Calculated properties

AgCu2F8 (I222) by DFT (r2SCAN) (remark: has imaginary modes) => frequency of the most unstable phonon mode -98 cm-1, largest phonon frequency in the Brillouin zone 672 cm-1, highest longitudinal-optic mode frequency at the Brillouin zone centre 665 cm-1
Sr2ZnIrO6 (P-1) by DFT (r2SCAN) (remark: has imaginary modes) => frequency of the most unstable phonon mode -20 cm-1, largest phonon frequency in the Brillouin zone 765 cm-1
CaZn(SO4)2 (C2/m) by DFT (r2SCAN) (remark: has imaginary modes) => frequency of the most unstable phonon mode -66 cm-1, largest phonon frequency in the Brillouin zone 1268 cm-1, highest longitudinal-optic mode frequency at the Brillouin zone centre 1268 cm-1
CaAl12O19 (P63/mmc) by DFT (r2SCAN) (remark: has imaginary modes) => frequency of the most unstable phonon mode -98 cm-1, largest phonon frequency in the Brillouin zone 929 cm-1, highest longitudinal-optic mode frequency at the Brillouin zone centre 926 cm-1
theta-Ni₂Si by DFT (r2SCAN) (remark: has imaginary modes) => frequency of the most unstable phonon mode -71 cm-1, largest phonon frequency in the Brillouin zone 421 cm-1
In₄SeS₃ (Pmn2₁, orthorhombic) by r2SCAN+rVV10 (remark: has imaginary modes) => frequency of the most unstable phonon mode -14 cm-1, largest phonon frequency in the Brillouin zone 339 cm-1, highest longitudinal-optic mode frequency at the Brillouin zone centre 338 cm-1
Sr₄GeSe₅ (I4, tetragonal) by r2SCAN+rVV10 (remark: has imaginary modes) => frequency of the most unstable phonon mode -22 cm-1, largest phonon frequency in the Brillouin zone 220 cm-1, highest longitudinal-optic mode frequency at the Brillouin zone centre 220 cm-1
W₂MoTe₂S₄ (P3m1, trigonal) by r2SCAN+rVV10 (remark: has imaginary modes) => frequency of the most unstable phonon mode -9 cm-1